Calculated properties

formula; space group; case; method; cost of the cheapest exchange of two atoms by a learned potential, in cells that it relaxed and DFT didn't [eV]; height of the lowest other order in the smallest cells, or in any if it lies clearly below the crystal, by a learned potential, in cells that it relaxed and DFT didn't [meV per atom]
Pd2GaSn; P21/m; pair: Ga Sn; a learned potential; 0.01; -28
Ba2FeSnO6; I4mm, No. 107; pair: Fe Sn; a learned potential; -0.59; -26
BiCdWO4(AsO4); I-4, No. 82; pair: Bi Cd; a learned potential; 0.18; -5
Li3Al3Se4S2; Pna21; pair: S Se; a learned potential; 0.00; -1